DFT results

Q: What does DFT (LDA) give for CTe2 [P42/mnm] (remark: doubtful)?
A: The electron effective mass is 0.98 m_e.

Q: What does DFT-PBEsol give for MnMg2CaSe4 [#69] (remark: doubtful: it relaxed to a cell whose proportions differ from the given one's by over 8%)?
A: The magnetic moment is 0.00 μB per atom.

Q: What does DFT-PBEsol give for Y2MnPt4As3 [P-4m2]?
A: The mean density of states in a window of roughly ±0.2 eV centred on E_F is 0.612 states/eV per atom, the spin polarisation near the Fermi level is 18.38 % and the maximum atom-resolved spin moment is 3.707 μB.

Q: What does DFT-r2SCAN give for Ge2Pb7C3 [Cm]?
A: The calculated band gap E_g is 0.00 eV.